First-principles data

At the PBEsol level, rhenium at the tin position in Sr$_{2}$SnO$_{4}$ [Cmce, #64] (site fraction 1/4) shows a total spin moment ms of the cell of 3 μ_B.